r2SCAN gives ordered Sc0.5Al0.5N (P4/mmm) (+1.6% equibiaxial strain in (001)) an E_strain of 6.681 meV atom⁻¹ and a ⟨σ∥⟩ (tension positive) of 6.673 GPa. PBEsol gives WVGe2Si2 (Cm) a bulk modulus B0 of 187 GPa. PBEsol predicts that Ge2Sn5C (Amm2) has a DOS near EF (about ±0.4 eV) of 0.373 states/eV per atom and a max. Γ phonon freq. (computed cell) of 679.8 cm-1. LDA predicts that Cs2SnCl3Br (I4mm) has an orientationally averaged effective hole mass (harmonic average) of 0.147 m_0. r2SCAN gives MoAlB4 (P6/mmm) (under uniaxial strain of -2.4% in the [1-100] direction, other dimensions fixed) a wavenumber of the lowest-lying optical phonon at the Brillouin zone centre (negative if imaginary) of 143.9 cm-1. PBEsol predicts that Ti2AlC (R-3m) (-0.5% equibiaxial strain in (11-20)) has a wavenumber of the lowest-lying optical phonon at the Brillouin zone centre (negative if imaginary) of 180.7 cm-1. PBEsol gives CdO (F-43m) a mean phonon thermal conductivity κph at a temperature of 300 K of 14.65 W/m-K and an average lattice thermal conductivity of the isotopically pure crystal at room temperature of 15.17 W/m-K. GFN1-xTB (tight binding) predicts that TiPt2Se6 (P-3m1) (remark: doubtful: it relaxed to a cell whose proportions differ from the given one's by over 8%) has a DOS near EF (about ±0.2 eV) of 1.228 states/eV per atom.